First-principles data

InCoSc$_{2}$C (space group P4/mmm, no. 123) was studied in r2SCAN, where its maximum sphere-projected spin moment equals 1.69 μB.
AuSbO$_{4}$ (space group C2/c, no. 15) was studied in r2SCAN, where its band-gap shift per unit pressure equals 40.7 meV/GPa, its calculated band-gap deformation potential dE_g/d ln V equals -1.47 eV, its calculated derivative of the smallest direct gap with respect to ln V equals -1.71 eV and its bulk modulus equals 36.2 GPa.
Within r²SCAN+U, Cr$_{2}$Tl$_{3}$LiCl$_{9}$ (space group P-3m1, no. 164) is found to have an absolute value of eQV_zz/h at the chromium nucleus of 19.5 MHz and a highest Cr NQR frequency of 9.74 MHz.
Hf5TaRu4 (space group P4/mmm) was studied in r2SCAN, where its ⟨q$_{Bader}$⟩(Hf) equals 1.42 e, its ⟨q$_{Bader}$⟩(Ta) equals -0.75 e and its ⟨q$_{Bader}$⟩(Ru) equals -1.59 e.